First-principles data

| Formula | Space group | Theory | EFG tensor eigenvalue Vzz for S [×10²¹ V/m²] | Sulfur electric field gradient (EFG) asymmetry parameter | Magnitude of the S quadrupole coupling constant [MHz] | Position of the highest-frequency peak in the sulfur NQR spectrum [MHz] |
|---|---|---|---|---|---|---|
| Pm2(CN2)S2 | C2/m | DFT (r2SCAN) | -1.18 | 0.66 | 1.98 | 1.06 |